With HSE06 hybrid DFT, we obtain for BiO3Sb [Pna2_1, No. 33] (remark: doubtful: it includes the strain energy of another functional's geometry) an energy of mixing from Bi2O3 and Sb2O3 in the Pccn structure of -16.07 meV/atom.
Calculations on BiO6Sb3 [Pc, No. 7] with r²SCAN+D3(BJ) (remark: doubtful: it includes the strain energy of another functional's geometry) yield an energy of mixing from Bi2O3 and Sb2O3 in the Pccn structure of -6.587 meV/atom.